Relaxed structures from a DFT study of the O vacancy at the threading screw (c-type) dislocation in ZnO (P63mc)

They can include metastable forms and reference structures, such as a clean host or a free molecule. Learned potentials proposed many of the starting structures, and made any amorphous part.

The defect in the dipole's cell (O335Zn336, charge +1, net moment 0.9 μB), relaxed in r2SCAN:
671
Lattice="17.7143 -19.567 2.6031 20.9673 19.567 -2.603 0 0 10.4225" pbc="T T T"
O 27.649 12.123 -1.484
O 18.058 12.093 -1.405
O 16.485 14.857 -1.419
O 21.236 12.126 -1.269
O 24.446 12.131 -1.295
O 19.62 14.96 -1.167
Zn 14.754 10.229 -1.068
O 22.836 14.955 -1.11
Zn 16.398 7.469 -0.859
Zn 27.703 10.245 -0.899
Zn 16.395 12.962 -0.864
O 21.213 17.772 -0.856
Zn 18.012 10.22 -0.797
Zn 19.62 7.427 -0.666
Zn 26.099 7.437 -0.75
Zn 21.233 10.245 -0.676
Zn 24.47 10.249 -0.708
Zn 26.089 13.048 -0.704
Zn 19.614 13.053 -0.653
Zn 18.002 4.643 -0.578
Zn 22.86 7.444 -0.627
Zn 22.848 13.049 -0.599
Zn 17.985 15.854 -0.558
Zn 21.249 4.646 -0.464
Zn 24.507 4.645 -0.495
Zn 21.225 15.847 -0.416
Zn 19.649 1.872 -0.227
Zn 22.909 1.868 -0.201
O 5.109 4.657 -0.121
O 31.952 1.773 -0.038
Zn 1.836 0.918 0.078
Zn 5.089 0.903 0.083
Zn 37.234 0.928 0.119
O 8.293 4.773 0.077
Zn 14.615 -0.889 0.187
Zn 24.5 -0.879 0.173
Zn 8.294 0.855 0.182
Zn 33.81 0.945 0.212
O 9.76 2.123 0.165
O 33.93 4.585 0.226
Zn 27.768 -0.779 0.339
O 9.987 7.454 0.413
Zn 16.352 -3.665 0.52
Zn 6.711 3.67 0.491
O 11.455 -4.64 0.618
Zn 26.06 -3.641 0.589
O 11.644 4.637 0.598
O 11.593 10.253 0.565
O 30.971 -4.622 0.724
Zn 11.535 1.539 0.746
O 30.761 4.633 0.75
Zn 8.27 6.575 0.849
O 13.212 7.455 0.781
Zn 27.63 -6.517 0.949
Zn 13.135 -3.587 0.859
Zn 32.394 3.524 0.941
Zn 9.819 3.918 0.916
O 14.809 10.257 0.912
Zn 29.212 -3.771 1.022
O 29.24 7.449 0.95
O 8.275 -4.61 1.089
Zn 30.986 -1.559 1.08
O 13.446 1.985 1.078
O 14.836 4.686 1.134
O 16.429 7.455 1.12
O 27.632 10.249 1.079
O 16.416 13.064 1.11
Zn 11.565 -6.493 1.245
O 32.809 -1.998 1.185
O 9.95 -1.709 1.193
O 27.63 4.62 1.244
Zn 11.533 6.514 1.212
O 26.029 7.444 1.227
O 18.028 10.256 1.18
Zn 30.859 -6.531 1.335
O 19.621 7.425 1.313
O 21.224 10.267 1.304
O 24.429 10.275 1.271
O 19.619 13.1 1.326
O 26.035 13.096 1.278
Zn 9.952 -9.319 1.394
O 5.093 -4.611 1.399
O 18.002 4.6 1.402
Zn 30.913 6.493 1.382
O 22.831 7.441 1.353
Zn 13.135 9.32 1.38
O 22.824 13.092 1.38
O 18.003 15.925 1.424
Zn 9.971 -3.687 1.505
O 29.277 1.74 1.548
O 21.226 4.609 1.516
O 24.449 4.614 1.488
Zn 14.742 12.112 1.542
Zn 8.349 -6.506 1.617
O 6.701 -1.805 1.572
Zn 13.146 3.818 1.65
Zn 14.754 6.574 1.65
Zn 29.304 9.322 1.558
O 21.215 15.902 1.563
Zn 32.529 -3.903 1.735
O 3.483 -1.802 1.728
O 35.711 -1.764 1.67
O 16.364 1.762 1.663
O 26.07 1.803 1.706
Zn 16.371 9.33 1.7
O 19.607 1.798 1.755
O 22.851 1.803 1.782
Zn 29.307 3.754 1.754
Zn 27.69 6.53 1.753
Zn 26.064 9.319 1.82
Zn 17.999 12.107 1.829
Zn 27.664 12.09 1.755
Zn 16.383 14.89 1.822
Zn 17.978 6.507 1.903
Zn 19.609 9.305 1.891
Zn 22.838 9.324 1.936
Zn 24.451 12.129 1.937
Zn 6.753 -3.735 1.999
Zn 16.339 3.714 1.993
Zn 21.222 6.516 2.02
Zn 24.458 6.526 1.982
Zn 21.216 12.122 1.964
O 17.941 -0.998 2.088
O 21.224 -0.984 2.091
O 1.841 0.993 2.062
O 5.112 0.992 2.071
O 37.236 1.008 2.102
Zn 26.091 3.747 2.123
Zn 19.589 14.925 2.068
Zn 22.83 14.916 2.122
Zn 3.502 -3.727 2.163
O 14.575 -1.052 2.222
O 24.508 -0.981 2.155
O 8.34 1.018 2.183
O 33.84 1.101 2.225
Zn 19.591 3.726 2.185
Zn 22.841 3.731 2.219
O 27.808 -1.029 2.316
Zn 8.256 -0.92 2.267
Zn 34.105 -0.866 2.326
Zn 11.06 -0.645 2.254
Zn 14.639 0.954 2.284
O 19.558 -14.912 2.425
O 19.584 -3.756 2.37
O 22.844 -3.749 2.399
Zn 5.114 -0.949 2.429
Zn 21.206 17.699 2.38
O 16.269 -14.928 2.519
O 16.328 -3.757 2.499
Zn 1.877 -0.937 2.474
Zn 37.328 -0.927 2.48
Zn 30.411 0.596 2.49
Zn 17.97 0.942 2.457
Zn 21.219 0.948 2.504
Zn 27.598 0.942 2.471
Zn 24.456 0.964 2.525
O 6.737 3.761 2.481
O 17.936 -12.139 2.622
O 21.195 -12.118 2.591
O 19.576 -9.329 2.633
O 17.96 -6.537 2.607
O 21.205 -6.527 2.557
O 26.094 -3.745 2.57
O 24.418 -12.075 2.713
O 22.815 -9.303 2.668
O 24.459 -6.524 2.665
O 11.537 1.121 2.689
O 14.674 -12.149 2.816
O 16.332 -9.355 2.751
O 14.723 -6.576 2.814
O 13.082 -3.798 2.847
Zn 19.579 -1.833 2.803
Zn 22.841 -1.827 2.834
Zn 3.478 1.835 2.789
O 8.338 6.566 2.825
O 26.072 -9.325 2.858
O 27.689 -6.542 2.926
Zn 16.303 -1.811 2.852
Zn 6.702 1.829 2.902
Zn 35.62 1.839 2.876
O 32.392 3.778 2.93
O 9.941 3.85 2.869
Zn 17.94 -15.871 2.996
Zn 21.186 -15.879 2.979
O 13.094 -9.325 3.02
O 29.295 -3.772 2.995
Zn 26.087 -1.818 2.975
O 30.95 -1.171 2.976
O 9.977 9.309 3.015
O 11.455 -12.126 3.143
Zn 17.975 -4.629 3.119
Zn 21.202 -4.625 3.069
Zn 5.085 4.635 3.099
Zn 14.687 -15.896 3.167
Zn 19.578 -13.081 3.171
Zn 22.799 -13.079 3.219
Zn 19.591 -7.447 3.224
O 11.49 -6.506 3.225
Zn 24.425 -4.624 3.173
Zn 9.81 1.918 3.208
O 11.594 6.488 3.195
Zn 16.344 -13.094 3.278
Zn 17.981 -10.282 3.293
Zn 21.195 -10.262 3.257
Zn 16.386 -7.474 3.345
Zn 22.805 -7.428 3.258
O 30.921 -6.506 3.314
Zn 14.778 -4.676 3.315
Zn 24.396 -10.231 3.38
O 9.882 -9.31 3.371
Zn 26.013 -7.454 3.443
Zn 13.199 -1.935 3.407
Zn 8.243 4.678 3.383
Zn 34.096 4.662 3.401
O 30.847 6.513 3.363
O 13.199 9.28 3.361
Zn 13.111 -13.122 3.535
Zn 14.752 -10.285 3.481
Zn 27.59 -4.667 3.461
O 9.766 -3.831 3.475
Zn 29.191 -1.891 3.483
Zn 32.522 1.945 3.533
O 29.245 9.32 3.538
O 14.812 12.085 3.522
Zn 27.633 -10.25 3.639
Zn 13.164 -7.454 3.646
O 8.249 -6.542 3.597
O 13.141 3.58 3.619
O 14.789 6.449 3.625
Zn 9.916 7.433 3.631
O 32.532 -3.689 3.681
O 29.141 3.85 3.704
O 27.61 6.56 3.733
O 16.413 9.273 3.678
O 27.627 12.117 3.734
Zn 11.549 -10.268 3.804
Zn 29.239 -7.45 3.762
Zn 11.544 -4.618 3.815
O 26.022 9.331 3.799
Zn 11.528 10.229 3.799
O 18.04 12.09 3.806
O 16.448 14.889 3.8
Zn 30.823 -4.66 3.941
Zn 11.47 4.628 3.851
O 18.009 6.455 3.882
O 19.632 9.279 3.869
O 22.831 9.309 3.916
O 21.226 12.13 3.945
O 24.434 12.151 3.916
Zn 9.95 -7.45 4.016
O 6.674 -3.642 3.988
O 11.35 -1.376 3.966
O 16.38 3.64 3.971
Zn 30.925 4.651 3.983
O 21.228 6.475 3.998
O 24.43 6.486 3.963
Zn 13.119 7.42 4.03
O 3.46 -3.666 4.144
O 26.04 3.668 4.11
Zn 14.748 10.21 4.145
O 19.606 14.956 4.052
O 22.83 14.966 4.104
O 8.176 -0.788 4.248
O 30.71 1.311 4.183
O 19.605 3.671 4.164
O 22.827 3.674 4.199
Zn 29.309 7.461 4.166
Zn 9.557 -2.135 4.345
Zn 32.405 -1.832 4.332
O 34.074 -0.789 4.318
O 14.621 0.839 4.284
Zn 12.777 1.72 4.336
Zn 14.69 4.597 4.326
Zn 16.353 7.414 4.349
Zn 27.686 10.242 4.321
Zn 16.375 12.986 4.317
Zn 8.271 -4.755 4.369
O 5.053 -0.869 4.409
O 27.563 0.836 4.436
O 17.951 0.888 4.435
Zn 17.988 10.212 4.407
O 21.192 17.773 4.362
O 1.847 -0.878 4.454
O 37.3 -0.873 4.457
O 21.208 0.894 4.483
O 24.433 0.892 4.503
Zn 27.618 4.787 4.525
Zn 19.591 7.426 4.542
Zn 26.044 7.494 4.472
Zn 21.215 10.248 4.536
Zn 24.445 10.274 4.507
Zn 26.079 13.065 4.51
Zn 5.099 -4.646 4.626
Zn 28.973 2.166 4.595
Zn 17.946 4.629 4.635
Zn 22.829 7.457 4.586
Zn 19.598 13.046 4.557
Zn 22.834 13.06 4.615
Zn 21.205 4.653 4.746
Zn 24.44 4.669 4.714
Zn 17.966 15.839 4.662
O 16.358 -1.875 4.841
O 19.607 -1.875 4.785
O 22.866 -1.875 4.816
Zn 16.251 1.849 4.793
O 3.516 1.886 4.771
Zn 21.214 15.848 4.796
Zn 6.671 -1.864 4.892
Zn 35.655 -1.862 4.879
O 6.81 1.87 4.887
O 35.715 1.909 4.856
O 17.935 -15.799 4.976
O 21.196 -15.808 4.96
O 21.226 -4.647 5.05
Zn 3.466 -1.871 4.968
O 26.148 -1.867 4.961
Zn 19.564 1.872 4.978
Zn 22.811 1.885 5.027
Zn 26.014 1.916 5.03
O 14.674 -15.79 5.143
O 19.584 -13.031 5.15
O 17.97 -4.65 5.1
O 10.139 1.886 5.139
O 5.147 4.653 5.083
O 22.824 -13.024 5.2
O 21.212 -10.233 5.237
O 19.596 -7.442 5.204
O 22.842 -7.429 5.238
O 24.487 -4.644 5.156
O 16.331 -13.031 5.257
O 17.978 -10.256 5.271
O 16.378 -7.488 5.323
O 14.791 -4.768 5.296
Zn 17.985 -0.891 5.31
Zn 21.223 -0.898 5.318
Zn 1.888 0.914 5.293
Zn 5.143 0.902 5.301
Zn 37.341 0.913 5.324
Zn 17.935 -17.721 5.401
O 24.445 -10.223 5.357
O 26.078 -7.456 5.423
O 27.706 -4.674 5.44
O 13.325 -2.12 5.384
Zn 24.463 -0.886 5.37
Zn 14.784 -0.845 5.4
Zn 8.486 0.893 5.387
O 8.405 4.655 5.353
O 34.117 4.776 5.381
O 13.091 -13.011 5.51
O 14.721 -10.238 5.461
O 29.404 -1.872 5.47
Zn 34.193 0.881 5.486
O 32.722 2.147 5.475
O 13.098 -7.45 5.629
Zn 19.598 -3.677 5.603
Zn 22.828 -3.678 5.634
Zn 27.681 -0.8 5.561
O 10.004 7.446 5.612
Zn 19.574 -14.935 5.656
O 29.313 -7.473 5.743
Zn 16.367 -3.663 5.711
Zn 6.737 3.668 5.722
Zn 16.342 -14.937 5.758
Zn 21.192 -12.116 5.823
O 11.491 -10.248 5.785
Zn 17.989 -6.483 5.833
Zn 21.204 -6.48 5.791
O 11.443 -4.634 5.814
Zn 26.047 -3.658 5.815
O 11.636 4.638 5.824
O 11.597 10.25 5.779
Zn 17.979 -12.135 5.855
Zn 19.592 -9.301 5.865
Zn 22.801 -9.287 5.906
Zn 24.429 -6.481 5.898
O 30.931 -4.693 5.921
Zn 14.763 -12.119 6.034
Zn 24.388 -12.099 5.961
Zn 16.391 -9.337 5.984
O 9.875 -7.45 5.999
Zn 11.552 -1.538 5.963
O 30.837 4.684 5.971
Zn 8.328 6.494 6.045
O 13.202 7.434 6.006
Zn 26.026 -9.318 6.093
Zn 14.811 -6.573 6.064
Zn 13.265 -3.916 6.135
Zn 31.038 1.419 6.136
Zn 9.954 3.586 6.064
O 14.805 10.241 6.123
Zn 13.164 -9.318 6.249
Zn 27.636 -6.527 6.157
Zn 29.236 -3.748 6.193
O 29.237 7.484 6.15
O 8.251 -4.682 6.345
O 9.643 -1.981 6.29
Zn 32.631 3.915 6.277
O 14.816 4.604 6.299
O 16.413 7.427 6.325
O 27.644 10.294 6.301
O 16.434 13.004 6.298
Zn 11.562 -12.116 6.384
Zn 11.553 -6.513 6.428
O 32.49 -1.893 6.373
O 13.138 1.708 6.409
O 18.029 10.228 6.385
O 29.182 1.989 6.533
O 27.648 4.69 6.499
Zn 11.52 6.486 6.451
O 19.625 7.42 6.522
O 26.032 7.474 6.451
O 21.226 10.27 6.516
O 24.432 10.29 6.485
O 19.617 13.101 6.539
O 26.048 13.116 6.489
Zn 9.954 -9.318 6.602
Zn 30.848 -6.56 6.565
O 5.087 -4.594 6.607
Zn 30.747 -1.122 6.627
O 18.004 4.606 6.619
Zn 30.92 6.563 6.575
O 22.836 7.445 6.566
Zn 13.134 9.302 6.593
O 22.829 13.101 6.593
Zn 13.119 3.684 6.717
O 21.237 4.61 6.727
O 24.464 4.617 6.694
Zn 14.741 12.094 6.747
O 17.989 15.942 6.658
Zn 32.463 -3.812 6.789
O 16.393 1.806 6.792
Zn 14.742 6.498 6.824
Zn 29.31 9.354 6.771
O 21.221 15.91 6.776
Zn 8.335 -6.571 6.866
Zn 9.94 -3.815 6.863
O 6.724 -1.756 6.866
O 35.644 -1.795 6.868
Zn 16.366 9.303 6.902
O 3.479 -1.791 6.95
O 19.618 1.806 6.961
O 22.872 1.809 7.008
O 26.147 1.798 6.999
Zn 29.352 3.862 7.018
Zn 27.697 6.594 7.005
Zn 26.074 9.356 7.039
Zn 18.018 12.069 7.041
Zn 16.441 14.781 7.029
Zn 17.977 6.513 7.113
Zn 19.617 9.298 7.103
Zn 22.844 9.329 7.149
Zn 24.465 12.146 7.148
Zn 6.749 -3.709 7.2
Zn 16.34 3.736 7.215
Zn 21.228 6.517 7.232
Zn 24.465 6.531 7.196
Zn 21.223 12.127 7.175
O 17.968 -0.983 7.298
O 21.228 -0.974 7.301
O 1.868 0.995 7.277
O 5.148 1.007 7.286
O 37.281 1.002 7.311
Zn 26.113 3.756 7.337
Zn 19.599 14.928 7.276
Zn 22.844 14.929 7.332
O 17.974 -17.672 7.382
Zn 3.498 -3.718 7.382
O 14.74 -1.014 7.403
O 24.48 -0.966 7.353
O 8.517 1.06 7.422
Zn 19.599 3.732 7.392
Zn 22.856 3.739 7.44
Zn 33.961 -0.969 7.474
Zn 8.446 -0.947 7.488
O 27.738 -0.915 7.544
Zn 12.033 0.64 7.472
Zn 14.837 0.923 7.485
O 34.071 0.965 7.462
O 19.593 -14.907 7.637
O 19.6 -3.748 7.585
O 22.854 -3.743 7.615
Zn 21.233 17.713 7.584
O 16.333 -14.903 7.738
O 16.346 -3.753 7.702
Zn 1.86 -0.935 7.686
Zn 5.115 -0.933 7.655
Zn 37.271 -0.937 7.654
Zn 17.982 0.958 7.655
Zn 21.232 0.957 7.715
Zn 24.505 0.978 7.737
Zn 27.894 1.098 7.715
O 6.755 3.765 7.701
O 17.969 -12.125 7.834
O 21.221 -12.12 7.804
O 19.595 -9.326 7.845
O 17.977 -6.533 7.815
O 21.221 -6.529 7.77
O 26.111 -3.709 7.8
O 31.063 0.327 7.789
O 24.464 -12.115 7.937
O 22.839 -9.315 7.885
O 24.472 -6.516 7.879
O 11.545 -1.12 7.912
O 14.74 -12.075 8.015
O 16.361 -9.329 7.963
O 14.747 -6.559 8.042
Zn 19.596 -1.824 8.024
Zn 3.506 1.843 7.998
O 8.357 6.578 8.02
O 26.084 -9.323 8.072
O 27.704 -6.525 8.138
O 13.142 -3.846 8.088
Zn 16.377 -1.823 8.125
Zn 22.835 -1.82 8.054
Zn 6.785 1.816 8.052
O 10.005 3.802 8.052
Zn 17.979 -15.872 8.213
Zn 21.217 -15.877 8.19
O 13.108 -9.3 8.229
O 29.347 -3.705 8.184
Zn 26.043 -1.773 8.187
Zn 35.685 1.805 8.165
O 32.426 3.636 8.214
Zn 17.994 -4.629 8.321
Zn 21.215 -4.626 8.281
Zn 5.104 4.632 8.321
Zn 14.747 -15.882 8.368
Zn 19.601 -13.079 8.385
Zn 22.821 -13.086 8.437
O 11.49 -12.082 8.367
Zn 19.605 -7.446 8.436
O 11.489 -6.484 8.412
Zn 24.44 -4.616 8.383
Zn 13.274 -1.916 8.433
Zn 32.445 1.645 8.429
O 11.595 6.505 8.432
Zn 16.372 -13.073 8.487
Zn 17.998 -10.273 8.509
Zn 21.211 -10.263 8.47
Zn 22.821 -7.435 8.469
O 30.919 -6.497 8.548
Zn 8.307 4.676 8.52
Zn 24.421 -10.258 8.589
O 9.885 -9.275 8.584
Zn 16.411 -7.461 8.574
Zn 14.839 -4.675 8.602
Zn 27.624 -4.647 8.645
Zn 29.015 -1.86 8.603
Zn 9.89 1.937 8.612
O 30.849 6.462 8.559
O 13.201 9.307 8.573
Zn 14.779 -10.231 8.703
Zn 26.026 -7.451 8.653
O 13.327 3.834 8.687
Zn 34.115 4.581 8.673
O 14.821 12.107 8.728
Zn 13.192 -12.993 8.777
Zn 13.167 -7.429 8.847
O 8.297 -6.447 8.841
O 32.575 -3.779 8.798
O 9.943 -3.579 8.833
O 14.841 6.543 8.805
O 29.254 9.291 8.75
Zn 27.638 -10.265 8.851
Zn 9.917 7.445 8.853
O 16.43 9.314 8.882
Zn 11.558 -10.222 9.02
Zn 29.239 -7.455 8.978
O 29.314 3.541 8.997
Zn 11.545 4.614 9.022
O 27.671 6.451 8.979
O 26.05 9.294 9.015
Zn 11.53 10.249 9.009
Zn 11.613 -4.628 9.067
O 18.03 6.469 9.095
O 19.647 9.279 9.081
O 22.846 9.298 9.127
Zn 9.967 -7.42 9.249
Zn 30.831 -4.645 9.156
O 6.708 -3.634 9.179
O 11.743 1.388 9.176
O 16.423 3.645 9.205
Zn 30.979 4.612 9.19
O 21.25 6.47 9.21
O 24.457 6.467 9.173
Zn 13.138 7.442 9.221
O 26.097 3.65 9.311
O 3.482 -3.661 9.361
O 19.646 3.668 9.372
O 22.874 3.669 9.416
Zn 29.333 7.435 9.398
Zn 8.393 -4.597 9.539
Zn 10.295 -1.719 9.544
O 8.46 -0.829 9.489
O 34.146 -0.765 9.515
O 14.924 0.793 9.467
Zn 6.735 -7.414 9.565
O 5.136 -0.877 9.632
O 37.345 -0.842 9.641
O 18.055 0.876 9.635
Zn 13.54 2.137 9.558
Zn 14.823 4.754 9.581
Zn 32.989 -2.215 9.705
O 1.881 -0.876 9.666
O 21.283 0.89 9.695
O 24.56 0.891 9.716
O 27.952 0.904 9.697
Zn 27.778 4.612 9.691
Zn 5.14 -4.623 9.839
O 19.6 -1.872 10.006
O 22.894 -1.863 10.037
Zn 6.831 -1.842 9.997
O 3.467 1.885 9.98
O 6.723 1.885 10.041
Zn 29.736 1.856 10.007
O 16.293 -1.863 10.11
Zn 35.746 -1.817 10.111
Zn 16.43 1.866 10.112
Zn 26.231 1.867 10.137
O 17.949 -15.804 10.195
O 21.21 -15.8 10.17
Zn 3.518 -1.858 10.168
O 26.212 -1.832 10.173
O 35.51 1.858 10.157
O 17.947 -4.645 10.306
O 21.223 -4.641 10.261
O 14.687 -15.831 10.359
O 19.581 -13.024 10.364
O 22.828 -13.026 10.415
O 21.207 -10.228 10.449
O 19.583 -7.435 10.417
O 22.841 -7.422 10.448
O 24.497 -4.63 10.365
O 12.965 -1.883 10.363
O 16.325 -13.035 10.469
O 17.96 -10.242 10.488
O 29.453 -1.905 10.495
Zn 17.959 -0.895 10.527
Zn 21.23 -0.902 10.531
Zn 17.96 -17.729 10.623
O 24.445 -10.22 10.565
O 16.336 -7.452 10.551
O 26.078 -7.448 10.631
O 14.687 -4.654 10.572
O 27.717 -4.666 10.625
O 14.709 -10.253 10.683
O 13.089 -13.082 10.757
O 27.694 -10.245 10.831
O 13.082 -7.451 10.828
Zn 19.587 -3.681 10.813
Zn 22.831 -3.675 10.842
Zn 19.586 -14.93 10.867
Zn 16.346 -14.942 10.955
Zn 21.196 -12.114 11.034
O 11.488 -10.265 10.998
O 29.318 -7.447 10.958
Zn 21.199 -6.477 11.001
Zn 17.972 -12.127 11.064
Zn 19.585 -9.298 11.076
Zn 22.802 -9.284 11.112
Zn 17.975 -6.479 11.052
Zn 24.429 -6.471 11.107
Zn 24.402 -12.102 11.157
Zn 16.369 -9.315 11.198
O 9.886 -7.447 11.225
Zn 14.756 -12.136 11.26
Zn 26.024 -9.311 11.301
Zn 14.755 -6.496 11.262
Zn 13.156 -9.31 11.464
Zn 11.557 -12.136 11.588
O 17.898 -17.68 12.608
